Simulation summary

We ran DFT (r2SCAN) on an Al2Au7Cd(112) slab in I4/mmm and found that its surface energy is 0.84 J/m^2.
When a CsH3Li2O3(130) slab in Cmcm is calculated with DFT (r2SCAN), the surface energy is 0.21 J/m^2.
We ran r²SCAN+rVV10 on an ordered MgSn0.5Si0.5N2(112) slab in I-42m (remark: may be polar) and found that its surface energy is 2.57 J/m^2.
When a B20 GeRu(201) slab in P213 is calculated with DFT (r2SCAN), the surface energy is 1.80 J/m^2.
When the (111) surface of Ni5Ge in Cmme is calculated with DFT (r2SCAN), the surface energy is 2.15 J/m^2.
When the (100) surface of TlGaTe2 in I4/mcm is calculated with r²SCAN+rVV10, the surface energy is 0.32 J/m^2.
We ran r²SCAN+rVV10 on an ordered Cd0.5Zn0.5Te0.5Se0.5(01-15) slab in R3m (remark: may be polar) and found that its surface energy is 0.61 J/m^2.
We ran DFT (r2SCAN) on the (103) surface of ThCo2Sn2 in P4/nmm and found that its surface energy is 1.19 J/m^2.
We ran DFT (r2SCAN) on an Al2CNOSc(10-14) slab in R-3m and found that its surface energy is 1.79 J/m^2.
When a TiV5(111) slab in P-1 is calculated with DFT (r2SCAN), the surface energy is 2.27 J/m^2.
When a Co2In5Zr4(10-3) slab in P2/m is calculated with DFT (r2SCAN), the surface energy is 1.42 J/m^2.
When the (01-12) surface of RbSrCl3 in R-3 is calculated with DFT (r2SCAN), the surface energy is 0.20 J/m^2.
We ran r²SCAN+rVV10 on an ordered ZnSiAs0.5P1.5(210) slab in C2 and found that its surface energy is 1.11 J/m^2.
We ran DFT (r2SCAN) on a FeNdRu(011) slab in Imma and found that its surface energy is 1.52 J/m^2.
When an As4Mg3Ni7(112) slab in C2/m (no spin) is calculated with DFT (r2SCAN), the surface energy is 1.09 J/m^2.
When a La3SiTe2(102) slab in Fddd is calculated with r²SCAN+rVV10, the surface energy is 0.83 J/m^2.
We ran DFT (r2SCAN) on the (101) surface of LiCdPS4 in I-4 and found that its surface energy is 0.29 J/m^2.
We ran r²SCAN+rVV10 on a Be3Te4Zn(331) slab in P-43m and found that its surface energy is 0.67 J/m^2.
Measurements on CeO2 (Fm-3m) find a mean surface energy of 1.16 J/m² (surface enthalpy, anhydrous surface, averaged over facets, calorimetry on nanoparticles). When the (111) surface of ceria (CeO2) in Fm-3m is calculated with DFT (r2SCAN), the surface energy is 0.86 J/m^2.
We ran DFT (r2SCAN) on the (10-12) surface of hexagonal Mn5Si3 in P63/mcm and found that its surface energy is 1.73 J/m^2.
When a CuIn2Mn2Pd3(01-18) slab in R3m is calculated with DFT (r2SCAN), the surface energy is 1.23 J/m^2.
We ran r²SCAN+U on a FeGaMgO4(001) slab in Imma and found that its surface energy is 1.35 J/m^2.
When a NaPb2Rh(041) slab in Cmcm is calculated with DFT (r2SCAN), the surface energy is 0.52 J/m^2.
When a Ni6PbY12(211) slab in Im-3 (no spin) is calculated with DFT (PBEsol), the surface energy is 1.23 J/m^2.
When an Al4CaO8Pb(100) slab in Imm2 is calculated with DFT (r2SCAN), the surface energy is 1.36 J/m^2.
We ran DFT (r2SCAN) on a Ba4Cu3GdO9(310) slab in Pm-3n and found that its surface energy is 1.11 J/m^2.
When the (11-20) surface of ScRh3Al2 in P-3m1 is calculated with DFT (r2SCAN), the surface energy is 1.98 J/m^2.
We ran DFT (r2SCAN) on a B6Co2Gd(121) slab in Immm and found that its surface energy is 1.91 J/m^2.
We ran r²SCAN+rVV10 on a CdGd2Se4(100) slab in Fd-3m and found that its surface energy is 0.64 J/m^2.
When a BaGdGe2Zn2(10-12) slab in P-3m1 is calculated with DFT (r2SCAN), the surface energy is 0.88 J/m^2.
When a La3N2Sb(010) slab in Pmmn is calculated with r²SCAN+rVV10, the surface energy is 0.90 J/m^2.
When the (114) surface of ZnIn2SnP4 in I-4 is calculated with DFT (r2SCAN), the surface energy is 0.88 J/m^2.